Simulation summary

Compound, Space group, Method, Result
AuBa2As, "Fm-3m, no. 225", vdW-DF, formation energy from the elements -1.19 eV atom⁻¹
Ta2Ir, I4/mmm, r2SCAN, atomic volume 16.8 Å3/atom